Computed values

r²SCAN+D3(BJ) gives As replacing Se (site 8 of 9) in VPt₄SSe₉ in P3m1, No. 156 (1 of 27 replaced) (remark: doubtful: the cells may differ in a second way, such as a distortion that only some of them made, so their differences needn't come from the stated change) an electronic density of states near the Fermi level (within about 0.4 eV) of 0.262 states/eV per atom, a near-EF spin polarization of 39.21 %, a total spin moment ms of the cell of 4.013 Bohr magnetons and a largest local spin magnetic moment μ_spin of 1.611 Bohr magnetons.
PET-MAD-S 1.6 (machine-learned potential) gives Mg₅La₂Y intermetallic in I4/mmm, No. 139 a formation energy of -0.09 eV/atom.
DFT-PBEsol predicts that Cs2AgAuCl5F in Fmm2 has a mean atomic volume of 27.1 Å3/atom.
DFT-PBEsol predicts that neutral interstitial Ba in Ba₂Mg₄GaSn₃ intermetallic in P4̄m2, No. 115 (vs. pure elements, 30 atoms/cell) (remark: doubtful: the cell's symmetry or starting geometry may have kept it from a lower structure) has a ΔEf of 1.59 eV.
PET-OMat-S (machine-learned potential) predicts that Al2S3 in I41md has a mean atomic volume of 24.6 Å3/atom.
DFT-r2SCAN gives a (1 0 0) slab of Ga₇Al₃ intermetallic in C2/m, No. 12 (thickness t = 22.2 Å) a surface energy γ of 0.71 J m⁻².
SOGGA predicts that a (0 1 0) slab of indium gallium selenide (InGaSe₃) in Cc, No. 9 (thickness t = 6.0 Å) has a VBM depth below vacuum of 5.76 eV.
r²SCAN+D3(BJ) gives Si₄TeS₇ in P1, No. 1 a mass density of 2.463 g/cm^3, an average nearest-neighbor distance of 2.160 Å, a lattice constant a of 6.404 Å, a lattice parameter b of 6.409 Å, a cell length c of 7.833 Å and an average bond length from S to its 2 closest atoms of 2.133 Å.